Calculated properties

With HSE06+D3(BJ)//r2SCAN+rVV10, we obtain for 2-atom Sb cluster on clean Si(100), p(2×2) asymmetric-dimer reconstruction (lowest form found, unreacted with the surface) (remark: the same calculation in r2SCAN+rVV10 missed its lab check; the intact adatom is only metastable) a binding energy per atom relative to isolated adatoms (positive = bound) of 0.80 eV and a detachment energy of one atom to an isolated adatom of 1.59 eV.